When ZrMoN2 [P-6m2] is calculated with AM05, the mean density of states in a window of roughly ±0.4 eV centred on EF is 0.527 states/eV per atom.
When the (001) surface of HfTa2C3 [Immm] (19.2 Å film) is calculated with PET-OMat-S (machine-learned potential), the E_surf is 3.3 J/m^2.
When HfSiO4 (hafnium silicate) [Pmn21] is calculated with PBE, the computed lowest direct bandgap is 2.960 eV.
We ran Stillinger-Weber (force field) on ordered Cd0.25Hg0.75Se [P-43m] and found that its incompressibility is 52 GPa.
When a neutral Nb vacancy in Nb2CN [R-3m] (28-atom cell, from the pure elements) is calculated with LDA, the defect formation enthalpy ΔHf is 3.0 eV.
We ran r2SCAN+D3(BJ) on a Zn-on-Al substitution (Zn_Al) (site 2 of 2) in Cu15Al4 [P4/mmm] (dopant: Zn, 12.5%) and found that its mean density of states in a window of roughly ±0.4 eV centred on EF is 0.297 states/eV per atom.
We ran PBEsol on CoPdSi2(001) [P21] (13.8-Å-thick slab) and found that its mean nearest-neighbor separation is 2.330 Å, its separation of the film's two opposite outermost atomic planes is 12.79 Å and its shortest nearest-neighbor distance is 2.245 Å.
We ran r2SCAN on cubic perovskite barium manganite and found that its largest single-site spin moment (m_max) is 2.399 Bohr magnetons. In experiments on BaMnO3 (hexagonal, P63/mmc), the ordered moment is 3 μB (for Mn, 1.8 K).
When a neutral Sb vacancy in CuAl2-type CrSb2 [I4/mcm] (24-atom cell, Cr-rich) is calculated with PBE, the defect formation enthalpy ΔHf is 1.2 eV.
We ran WC on a Sn-on-Ga substitution (Sn_Ga) in ordered In0.5Ga0.5As0.5Sb0.5 [Pmm2] (site fraction 1/8) (remark: doubtful: it includes the strain energy of another functional's geometry) and found that its substitutional energy is 0.7 eV.
When a sheet of Mo3S4Te2 [Cm] (2 layers) is calculated with PBE+D3(BJ), the cleavage energy Ecl is 0.7 J/m^2.
When the (11-20) surface of hcp Re [P63/mmc] (6.9 Å film) is calculated with EAM (force field), the E_surf is 2.9 J/m^2.
When tetragonal barium peroxide(001) [I4/mmm] (10.1-Å-thick slab) is calculated with HSE06@PBE, the computed lowest direct bandgap is 4.108 eV.
We ran HSE06@PBE on InGaO3 [R3c] and found that its computed bandgap energy is 3.0 eV. When InGaO3 (β-Ga2O3 type, C2/m) is measured, the band gap is 3.3 eV (approximate).
When the (110) surface of InBTeF4 [F-43m] (10.9 Å film) is calculated with r2SCAN+SOC (remark: doubtful: it includes the strain energy of another functional's geometry), the E_surf is -0.7 J/m^2.
When LiAg3(100) [I4/mmm] (8.0-Å-thick slab) is calculated with PBEsol, the E_surf is 1.0 J/m^2.